At the r2SCAN-D4//PBE0-D3(BJ) level, the gas-phase reaction Zr(iBu)(NMe2)3 → ZrH(NMe2)3 + Me2C=CH2 (remark: not checked against measurements) shows an enthalpy of activation at 298 K (one step) of 112.4 kJ mol⁻¹.
At the ωB97M-V//PBE0-D3(BJ) level, the gas-phase reaction cyclo[CH2CHCHCH2CHCHCHCH] → cyclo[CHCHCHCHCHCHCHCH] + H2 (remark: this method missed its lab check on main-group barriers) shows an activation enthalpy at 298 K (one step) of 304.9 kJ mol⁻¹.
According to CCSD(T)//PBE0-D3(BJ), the gas-phase reaction Al(dmap)Cl2 → AlHCl2 + CH3N(CH3)CH2C(CH3)O (dmap: 1-dimethylamino-2-propoxide) (remark: the same calculation in ωB97M-V missed its lab check on main-group barriers; the saddle lies below the separated products) has an activation enthalpy at 298 K (one step) of 257.3 kJ mol⁻¹.
At the r2SCAN-D4//PBE0-D3(BJ) level, the gas-phase reaction Zr(OMe)3(OEt) → Zr(OH)(OMe)3 + C2H4 (remark: not checked against measurements) shows an enthalpy of activation at 298 K (one step) of 256.9 kJ mol⁻¹.
According to PBE0-D3(BJ), the gas-phase reaction B(OMe)3 → BH(OMe)2 + HCHO (remark: not checked against measurements) has an enthalpy of activation at 298 K (one step) of 302.6 kJ mol⁻¹ and an activation entropy ΔS‡ at T = 298 K and p = 1 bar for a single step of 2 J/(mol K).
At the ωB97M-V//ωB97X-D3(BJ) level, the gas-phase protolysis Pt(MeCp)(CH3)3 + N2H4 → Pt(NH2NH)(CH3)3 + MeCpH (MeCpH: 1-methylcyclopentadiene) (remark: this method missed its lab check on activation energies; the saddle lies below the separated products) shows a 298 K activation enthalpy for the singlet channel measured from the separated-reactant asymptote of 109.5 kJ mol⁻¹.
At the PBE0-D3(BJ) level, the gas-phase reaction Ti(NMe2)3(OEt) → Ti(NMe2)3(OH) + C2H4 (remark: not checked against measurements) shows an enthalpy of activation at 298 K (one step) of 267.8 kJ mol⁻¹ and an activation entropy ΔS‡ at T = 298 K and p = 1 bar for a single step of -2 J/(mol K).
According to r2SCAN+rVV10//PBE0-D3(BJ), the gas-phase reaction AlH2(EtCp) → AlH + cyclo[C(CH2CH3)CHCH2CHCH] (remark: the same calculation in ωB97M-V missed its lab check on main-group barriers; the saddle lies below the separated products; a bond opens before this saddle, over an unknown barrier) has an activation enthalpy at 298 K (one step) of 190.7 kJ mol⁻¹.
At the CCSD(T)//PBE0-D3(BJ) level, the gas-phase reaction CH3NH2 → CH2NH + H2 (remark: the same calculation in ωB97M-V missed its lab check on main-group barriers) shows an activation enthalpy at 298 K (one step) of 432.4 kJ mol⁻¹.
At the ωB97M-V level, the gas-phase reaction Si3H8 → Si2H6 + SiH2 (remark: this method missed its lab check on main-group barriers; the saddle lies below the separated products) shows an activation enthalpy at 298 K (one step) of 169.5 kJ mol⁻¹ and a one-step entropy of activation (298 K, 1 bar) of 2 J/(mol K).
According to r2SCAN-D4//PBE0-D3(BJ), the gas-phase reaction AsH2(NiPr2) → AsH + HNiPr2 (remark: not checked against measurements; the products need a change of spin) has an enthalpy of activation at 298 K (one step) of 156.2 kJ mol⁻¹.
At the r2SCAN-D4//PBE0-D3(BJ) level, the gas-phase reaction BiH2(OEt) → BiH + EtOH (remark: not checked against measurements; the products need a change of spin) shows an enthalpy of activation at 298 K (one step) of 138.5 kJ mol⁻¹.
At the CCSD(T)//PBE0-D3(BJ) level, the gas-phase reaction SiH3(nPr) → SiH4 + propene (remark: not checked against measurements) shows an enthalpy of activation at 298 K (one step) of 318.0 kJ mol⁻¹.
According to ωB97M-V//PBE0-D3(BJ), the gas-phase reaction W(NEtMe)5 → WH(NEtMe)4 + MeN=CHMe (remark: not checked against measurements) has an enthalpy of activation at 298 K (one step) of 110.4 kJ mol⁻¹, a one-step activation free energy at 298 K and 1 bar of 115 kJ mol⁻¹, a one-step activation free energy at 500 K and 1 bar of 117 kJ mol⁻¹ and a one-step activation free energy at 700 K and 1 bar of 118 kJ mol⁻¹.
At the ωB97M(2)//PBE0-D3(BJ) level, the gas-phase reaction cyclo[C(CH2CH3)(SiH3)CHCHCHCH] → cyclo[C(CHCH3)CHCHCHCH] + SiH4 (remark: the same calculation in ωB97M-V missed its lab check on main-group barriers) shows an activation enthalpy at 298 K (one step) of 286.6 kJ mol⁻¹.
According to ωB97M-V//PBE0-D3(BJ) in PySCF, the gas-phase reaction BH2OH → BHO + H2 (remark: this method missed its lab check on main-group barriers) has an activation enthalpy at 298 K (one step) of 234.5 kJ mol⁻¹.
At the PW6B95-D3(BJ)//ωB97X-D3(BJ) level, the gas-phase oxidative addition of SiH<sub>2</sub>Cl<sub>2</sub> to Ir(acac)(CO)<sub>2</sub> to give IrH(SiHCl<sub>2</sub>)(acac)(CO)<sub>2</sub> (acac: acetylacetonate) (remark: the same calculation in ωB97M-V missed its lab check on activation energies) shows a 298 K activation enthalpy for the singlet channel measured from the separated-reactant asymptote of 50.3 kJ mol⁻¹.
According to r2SCAN-D4//ωB97X-D3(BJ), the gas-phase reaction Si(CH3)3(OCH3) + cyclo[CH2SiH2CH2SiH2] → Si(CH3)3(CH2SiH2CH2SiH2OCH3) (second reactant: a molecular model of a carbosilane ring of two Si; surface modeled: a low-k organosilicate) (remark: not checked against measurements) has a 298 K activation enthalpy for the singlet channel measured from the separated-reactant asymptote of 160.0 kJ mol⁻¹.
According to r2SCAN-D4//ωB97X-D3(BJ), the gas-phase proton-transfer reaction Ir(CH<sub>2</sub>CHCH<sub>2</sub>)(CO)<sub>3</sub> + CH<sub>3</sub>OH → Ir(CH<sub>3</sub>O)(CO)<sub>3</sub> + CH<sub>3</sub>CHCH<sub>2</sub> (remark: the same calculation in ωB97M-V missed its lab check on activation energies) has a 298 K activation enthalpy for the singlet channel measured from the separated-reactant asymptote of 46.2 kJ mol⁻¹.
According to CCSD(T)//ωB97X-D3(BJ), the gas-phase ligand-exchange reaction BCl<sub>3</sub> + SiH<sub>2</sub>I<sub>2</sub> → BCl<sub>2</sub>I + SiH<sub>2</sub>ClI (remark: not checked against measurements; its basis overbinds saddles with such heavy atoms, so the barrier is probably too low) has a 298 K activation enthalpy for the singlet channel measured from the separated-reactant asymptote of 121.7 kJ mol⁻¹.
According to r2SCAN-D4//ωB97X-D3(BJ), the gas-phase protolysis Rh(CH2CHCH2)3 + (CH3)3CNH2 → Rh((CH3)3CNH)(CH2CHCH2)2 + CH3CHCH2 (remark: the same calculation in ωB97M-V missed its lab check on activation energies; the saddle lies below the separated products) has a 298 K activation enthalpy for the singlet channel measured from the separated-reactant asymptote of 62.3 kJ mol⁻¹.
At the CCSD(T)//ωB97X-D3(BJ) level, the gas-phase proton-transfer reaction GeCl<sub>4</sub> + CH<sub>3</sub>OH → GeCl<sub>3</sub>OCH<sub>3</sub> + HCl (remark: the same calculation in ωB97M-V missed its lab check on activation energies; its basis overbinds saddles with such heavy atoms, so the barrier is probably too low) shows a 298 K activation enthalpy for the singlet channel measured from the separated-reactant asymptote of 70.3 kJ mol⁻¹.
According to r2SCAN-D4//ωB97X-D3(BJ), the gas-phase reaction Hf(CH3)2Cp2 + cyclo[NHSiH2NHSiH2] → Hf(NHSiH2NHSiH2(cyclo[CHCHCHCHCH]))(CH3)2Cp (second reactant: a molecular model of a silazane ring of two Si; surface modeled: silicon nitride) (remark: not checked against measurements; another of the model's groups binds in the highest saddle, which may lie too low; a structure keeps a stray imaginary mode; part of the path wasn't followed, so the barrier may be higher) has a 298 K activation enthalpy for the singlet channel measured from the separated-reactant asymptote of 78.3 kJ mol⁻¹.
According to PBE0-D3(BJ), the gas-phase reaction Al(C2H5)2Cl → AlH(C2H5)Cl + C2H4 (remark: the same calculation in ωB97M-V missed its lab check on main-group barriers; the saddle lies below the separated products) has an activation enthalpy at 298 K (one step) of 132.2 kJ mol⁻¹ and a one-step entropy of activation (298 K, 1 bar) of -13 J/(mol K).